{"formula": "RuY₈", "sg": "P-62m, hexagonal", "case": "neutral yttrium monovacancy (V_Y) (14-fold site), 27-atom cell, Y-rich growth conditions", "xc": "r²SCAN+D3(BJ)-ATM+SOC", "remark": "doubtful: it includes the strain energy of another functional's geometry", "formation energy E_f [eV]": 2.7}
{"formula": "(110) IrMoZrHf surface", "sg": "F-43m, cubic", "case": "4.6 Å thick film", "xc": "r2SCAN", "DOS near EF (about ±0.2 eV) [states/eV per atom]": 0.950}
{"formula": "CuYbSb₂", "sg": "P4/nmm, tetragonal", "xc": "r²SCAN-L", "remark": "doubtful: it includes the strain energy of another functional's geometry", "enthalpy of formation [eV atom⁻¹]": -0.6}
{"formula": "Sn₂GeSiO₈", "sg": "Imm2, orthorhombic", "case": "neutral fluorine interstitial (Fᵢ), periodic cell with 36 atoms", "xc": "PBEsol", "net spin magnetic moment per cell [μB]": 1, "maximum site-projected spin moment [μB]": 0.479}
{"formula": "(11-20) Y₃C surface", "sg": "R-3m, rhombohedral", "case": "7.1 Å thick film", "xc": "HSE06", "workfunction [eV]": 2.8}
{"formula": "Sc2Ni6Si", "sg": "C2/m", "case": "(001) surface, 10.7 Å film", "xc": "PBEsol", "DOS near EF (about ±0.2 eV) [states/eV per atom]": 0.594}
{"formula": "Sn₂Ni₂ScLa", "sg": "P-3m1, trigonal", "xc": "MACE-MPA-0 (machine-learned potential)", "bulk modulus B0 [GPa]": 84}
{"formula": "Pd₃LaS₄", "sg": "Pm-3n, cubic", "case": "chlorine dopant on a sulfur site (Cl_S), 1 out of 16", "xc": "r2SCAN", "cell length a [angstrom]": 6.782, "⟨dNN⟩ (dopant site, 3-fold coordination) [angstrom]": 2.516, "atomic volume change ΔΩ/Ω0 [%]": 0.753}
{"formula": "H₂FePO₅", "sg": "C2/c, monoclinic", "case": "manganese dopant on an iron site (Mn_Fe), 1 out of 4", "xc": "optPBE-vdW", "remark": "not the ground state", "net spin magnetic moment per cell [μB]": 19, "maximum site-projected spin moment [μB]": 4.047}
{"formula": "(11-20) AuFeSr₂O₆ surface", "sg": "R-3, rhombohedral", "case": "5.6 Å thick film", "xc": "PBEsol", "remark": "not the ground state", "CBM depth below vacuum [eV]": 4.9}
{"formula": "beta-diuranium trinitride", "xc": "PBEsol+SOC", "DOS near EF (about ±0.2 eV) [states/eV per atom]": 1.346, "maximum site-projected spin moment [μB]": 1.222, "magnitude of the largest atomic orbital magnetic moment [μB]": 1.223}
{"formula": "(010) Sn₂Au₉Ca₃ surface", "sg": "C2/m, monoclinic", "case": "10.4 Å thick film", "xc": "PBEsol", "remark": "doubtful", "DOS near EF (about ±0.2 eV) [states/eV per atom]": 0.394}